Computed values

crystal, symmetry, method, remark, result
Mg3Cu4Al, P4/mmm, PET-OMat-S (machine-learned potential), -, elastic constant C44 69.33 GPa; Poisson's ratio (Hill average) 0.285; longitudinal speed of sound in a polycrystal 5.122 km/s; transverse speed of sound in a polycrystal 2.810 km/s; elastic Debye temperature 379.1 K
ZnSb2Se, R3m, rVV10, -, elastic constant C44 10.78 GPa; Poisson's ratio (Hill average) 0.293
PdAlO2, R-3m, SevenNet-0 (machine-learned potential), -, elastic constant C44 44.08 GPa; Poisson's ratio (Hill average) 0.328; longitudinal speed of sound in a polycrystal 6.931 km/s; transverse speed of sound in a polycrystal 3.508 km/s; elastic Debye temperature 529.8 K
MgRh2CuB, P4/mmm, SevenNet-l3i5 (machine-learned potential), -, elastic constant C44 25.96 GPa; Poisson's ratio (Hill average) 0.355; longitudinal speed of sound in a polycrystal 5.559 km/s; transverse speed of sound in a polycrystal 2.634 km/s; elastic Debye temperature 371.6 K
In5Al2Sb7, R3m, GGA-PBEsol, -, elastic constant C44 20.01 GPa; Poisson's ratio (Hill average) 0.286; Vickers hardness (empirical estimate) 3.393 GPa; longitudinal speed of sound in a polycrystal 3.756 km/s; transverse speed of sound in a polycrystal 2.055 km/s; elastic Debye temperature 212.7 K
TiNi6In, P4/mmm, PET-OMat-S (machine-learned potential), -, elastic constant C44 100.8 GPa; Poisson's ratio (Hill average) 0.306; longitudinal speed of sound in a polycrystal 5.588 km/s; transverse speed of sound in a polycrystal 2.953 km/s; elastic Debye temperature 425.6 K
NaMgCuF6, P312, SevenNet-l3i5 (machine-learned potential), -, elastic constant C44 16.59 GPa; Poisson's ratio (Hill average) 0.289; longitudinal speed of sound in a polycrystal 4.497 km/s; transverse speed of sound in a polycrystal 2.451 km/s; elastic Debye temperature 348.0 K
Pd4CuGaP, P4/mmm, PET-OMat-S (machine-learned potential), -, elastic constant C44 54.11 GPa; Poisson's ratio (Hill average) 0.344; longitudinal speed of sound in a polycrystal 4.907 km/s; transverse speed of sound in a polycrystal 2.395 km/s; elastic Debye temperature 326.8 K
MgAu2Al, P4/mmm, PET-OMAD-S (machine-learned potential), -, elastic constant C44 47.32 GPa; Poisson's ratio (Hill average) 0.381; longitudinal speed of sound in a polycrystal 3.543 km/s; transverse speed of sound in a polycrystal 1.556 km/s; elastic Debye temperature 205.5 K
RbKCd2As2, P4mm, GGA-PBEsol, -, elastic constant C44 11.56 GPa; Poisson's ratio (Hill average) 0.253; longitudinal speed of sound in a polycrystal 3.119 km/s; transverse speed of sound in a polycrystal 1.793 km/s; elastic Debye temperature 195.6 K
TaNb2Mo3, P4/mmm, PET-MAD-S 1.6 (machine-learned potential), -, elastic constant C44 54.82 GPa; Poisson's ratio (Hill average) 0.316; longitudinal speed of sound in a polycrystal 4.828 km/s; transverse speed of sound in a polycrystal 2.506 km/s; elastic Debye temperature 325.9 K
V2Ru3Zn, P4/mmm, PET-OMAD-S (machine-learned potential), -, elastic constant C44 103.0 GPa; Poisson's ratio (Hill average) 0.302; longitudinal speed of sound in a polycrystal 6.099 km/s; transverse speed of sound in a polycrystal 3.247 km/s; elastic Debye temperature 458.2 K
LaAuAs, P63/mmc, SevenNet-l3i5 (machine-learned potential), doubtful: it relaxed to a cell whose proportions differ from the given one's by over 8%, elastic constant C44 22.03 GPa; Poisson's ratio (Hill average) 0.335; longitudinal speed of sound in a polycrystal 3.329 km/s; transverse speed of sound in a polycrystal 1.657 km/s; elastic Debye temperature 191.9 K
Hf3C2F, P-3m1, SevenNet-0 (machine-learned potential), -, elastic constant C44 90.10 GPa; Poisson's ratio (Hill average) 0.318; longitudinal speed of sound in a polycrystal 5.107 km/s; transverse speed of sound in a polycrystal 2.638 km/s; elastic Debye temperature 380.4 K
Cd2Pb2SSe3, P3m1, SevenNet-0 (machine-learned potential), -, elastic constant C44 1.90 GPa; Poisson's ratio (Hill average) 0.424
TiIrZnAl, F-43m, GGA-PBEsol, -, elastic constant C44 118.9 GPa; Poisson's ratio (Hill average) 0.377
In6N2PAs3, P3m1, MACE-MPA-0 (machine-learned potential), -, elastic constant C44 19.83 GPa; Poisson's ratio (Hill average) 0.340; Vickers hardness (empirical estimate) 3.391 GPa; longitudinal speed of sound in a polycrystal 4.096 km/s; transverse speed of sound in a polycrystal 2.015 km/s; elastic Debye temperature 232.5 K
CaLaPd2As2, P-3m1, PET-OMat-S (machine-learned potential), -, elastic constant C44 26.58 GPa; Poisson's ratio (Hill average) 0.340; longitudinal speed of sound in a polycrystal 4.062 km/s; transverse speed of sound in a polycrystal 1.999 km/s; elastic Debye temperature 237.5 K
InAl2AsBi2, P3m1, PET-MAD-S 1.6 (machine-learned potential), -, elastic constant C44 23.45 GPa; Poisson's ratio (Hill average) 0.281; longitudinal speed of sound in a polycrystal 3.653 km/s; transverse speed of sound in a polycrystal 2.015 km/s; elastic Debye temperature 213.1 K
EuAgTeF, P4/nmm, r2SCAN meta-GGA, -, elastic constant C44 27.09 GPa; largest spin moment on one atom 6.843 μB; Poisson's ratio (Hill average) 0.308; longitudinal speed of sound in a polycrystal 3.336 km/s; transverse speed of sound in a polycrystal 1.757 km/s; elastic Debye temperature 207.9 K
Ga6NP4As, R3, MACE-MPA-0+D3(BJ) (machine-learned potential), -, elastic constant C44 31.08 GPa; highest zone-centre vibration of the computed cell 405.6 cm⁻¹; Poisson's ratio (Hill average) 0.286; Vickers hardness (empirical estimate) 5.956 GPa; longitudinal speed of sound in a polycrystal 5.334 km/s; transverse speed of sound in a polycrystal 2.922 km/s
YHfP2, R-3m, PET-MAD-S 1.6 (machine-learned potential), -, elastic constant C44 94.30 GPa; Poisson's ratio (Hill average) 0.242; longitudinal speed of sound in a polycrystal 5.428 km/s; transverse speed of sound in a polycrystal 3.166 km/s; elastic Debye temperature 384.8 K
AgCd2AlS4, I-42m, PET-MAD-S 1.6 (machine-learned potential), -, elastic constant C44 26.15 GPa; Poisson's ratio (Hill average) 0.365; longitudinal speed of sound in a polycrystal 4.470 km/s; transverse speed of sound in a polycrystal 2.060 km/s; elastic Debye temperature 242.1 K
SrCuIn2Sn, I4mm, SevenNet-0 (machine-learned potential), -, elastic constant C44 4.61 GPa; Poisson's ratio (Hill average) 0.415; longitudinal speed of sound in a polycrystal 2.841 km/s; transverse speed of sound in a polycrystal 1.082 km/s; elastic Debye temperature 123.6 K